DFT results

HSE06 on r2SCAN+rVV10 geometries gives an isolated slab with 6 metal-atom layers built from bulk P21/c Hf$_{0.5}$Zr$_{0.5}$O$_{2}$ in the (100) orientation (alternating planes of hafnium and zirconium, uptake of 2 HF per 27 Å² cell on each face) (remark: not checked against measurements) a surface energy per unit area (mean of both faces, relative to the crystal and free HF at 0 K) of -0.72 J/m2, a formation energy relative to monoclinic P21/c bulk and gas-phase HF at 0 K of -206.5 meV per cation and an integral adsorption energy per HF, starting from the uncovered film (negative for exothermic uptake) of -2.088 eV.
LDA on r2SCAN+rVV10 geometries predicts that a free-standing (110) film of 8 cation layers cut from polar orthorhombic (Pca21) ZrO2 (polar axis c, with 3 HF taken up on each face per 37 Å² cell) (remark: not checked against measurements) has a surface energy per unit area (mean of both faces, relative to the crystal and free HF at 0 K) of -1.19 J/m2, a formation energy relative to monoclinic P21/c bulk and gas-phase HF at 0 K of -305.1 meV per cation, a parent-crystal ΔE vs. bulk monoclinic (P21/c) of 40.1 meV per cation and an integral adsorption energy per HF, starting from the uncovered film (negative for exothermic uptake) of -2.252 eV.